## tetragonal rutile stannic oxide, Au_Sn, charge 0, spin 1/2, about C2h symmetry, nucleus: O with 1 Au at 2.03 Å and 2 Sn at 2.07 to 2.10 Å, 2.03 Å from the atom with the most spin, mean of 2 alike
hybrid DFT (HSE06) results
¹⁷O A-tensor eigenvalue of smallest magnitude: -10.6 MHz
¹⁷O principal hyperfine coupling constant (middle by magnitude): -11.0 MHz
principal component of A(¹⁷O) with the largest absolute value: -27.5 MHz
core contribution to the ¹⁷O Fermi contact term: 4.08 MHz